Computed values

[optB86b-vdW] SrAu2Zn2 (I4/mmm, no. 139), (100) surface plane, slab thickness = 8.4 Å: vacuum work function = 3.83 eV
[hybrid DFT (HSE06)] Ta4IrCo (P4/mcc, no. 124), (101) surface plane, slab thickness = 3.9 Å: vacuum work function = 4.22 eV
[DFT (r2SCAN)] RuRh2Co2Al5 (Cm), (010) surface, 6.2 Å film: vacuum work function = 4.78 eV
[DFT (r2SCAN)] TiWNi2Si2 (P2_1/m, no. 11), (010) surface plane, slab thickness = 9.0 Å: vacuum work function = 4.68 eV